DFT results

Calculations on a random solid solution of GdTi0.25Ga0.75O3 in Pnma with hybrid DFT (HSE06) yield a calculated band gap of 2.57 eV.
Calculations on a BiGaF6(01-12) slab in R-3 (F termination above 2 F) with DFT (r2SCAN) yield a surface energy of 0.38 J/m².
Calculations on the point defect V(Cu)[0] in BiCuOTe (bismuth copper oxytelluride) in P4/nmm (at the Cu-rich extreme) with DFT (r2SCAN) yield a unrelaxed formation energy of -0.16 eV.
With DFT (r2SCAN), we obtain for a Sn4(C2O4)(PO4)2(011) slab in P21/c (O termination above SnO, P and SnO) a filled surface states above valence top of 0.71 eV, an empty surface states below conduction bottom of 0.63 eV and a tensile surface stress averaged over directions of 0.4 N/m.
Calculations on the point defect Fe(Si) in benitoite-type BaSi4O9 (2c site (1/3, 2/3, 0)) with r²SCAN with HSE06 band edges yield a zero phonon line (electron capture at charge +1) of 4.80 eV, a relaxation energy (electron capture at charge +1) of 0.75 eV, a mean phonon energy (electron capture at charge +1) of 106 meV, a lower bound on the Huang Rhys factor (electron capture at charge +1) of 7.1, a classical barrier to nonradiative capture (electron capture at charge +1) of 5.45 eV and an emission peak if radiative (electron capture at charge +1) of 4.05 eV.
Calculations on an Al4TiO8(20-1) slab in C2/m (O termination above Al) with DFT (r2SCAN) yield a surface energy of 1.06 J/m².
With r²SCAN with HSE06 band edges, we obtain for the point defect V(O) in Sr2Bi2O2S3 in C2/m a zero phonon line (hole capture at charge +1) of 1.08 eV, a relaxation energy (hole capture at charge +1) of 1.17 eV, a mean phonon energy (hole capture at charge +1) of 13 meV, a lower bound on the Huang Rhys factor (hole capture at charge +1) of 88.3 and a classical barrier to nonradiative capture (hole capture at charge +1) of 0.00 eV.
Calculations on the point defect Br(Se) in chalcopyrite CuBSe2 in I-42d (at the allowed chemical potentials that minimize its formation energy) with r²SCAN with HSE06 band edges yield a formation energy with Fermi level in mid gap of 2.47 eV.